Simulation summary

According to r2SCAN, the (V_La + Si_La) complex in hexagonal La2O3 (remark: Si_La–v_La can rearrange into a lower defect) has a metastable ε(-/2-) − Ev of 0.36 eV.
According to r2SCAN, the (10-11) surface of Zr5CN4 (R-3m) (ending in N over Zr and N) has an E_vac − EF of 3.7 eV.
According to HSE06, a vacancy of Ge next to a vacancy of O in rutile GeO2 (P42/mnm) (remark: v_Ge–v_O can rearrange into a lower defect) has a metastable ε(0/-) − Ev of 1.09 eV and a metastable Ec − ε(0/-) of 2.65 eV.
At the r2SCAN+rVV10 with HSE06 band edges level, the F_Se defect in BaSe2 (C2/c, #15) (in the growth that favours it most) shows a defect formation energy at the valence band maximum (q = +1) of 1.03 eV, a defect formation energy at the valence band maximum (q = 0) of 1.39 eV and a defect formation energy at the valence band maximum (q = -1) of 1.96 eV.
At the r2SCAN level, the (10-10) surface of CeAuGe (P63mc) (ending in half a plane of Ce over AuGe) shows a mean tensile surface stress (τ11 + τ22)/2 of -0.5 N/m.
According to r2SCAN+rVV10, a BiTe2Br4(0 1 -1) slab (P-1, #2) (outermost layer 2 Br, subsurface TeBr2) has a vertical relaxation of surface bromine (negative towards the centre of the slab) of 0.01 Å.
According to r2SCAN+rVV10, an Y5GaS9(0 1 0) slab (P-1, #2) (outermost layer Y, subsurface Ga) has a calculated surface bandgap Eg of 2.23 eV.
At the r2SCAN with HSE06 band edges level, the Si_O defect in cubic Y2O3 shows an ε(4+/3+) − Ev of 3.25 eV, an Ec − ε(4+/3+) of 2.40 eV, an ε(0/2-) − Ev of 4.81 eV and an Ec − ε(0/2-) of 0.85 eV.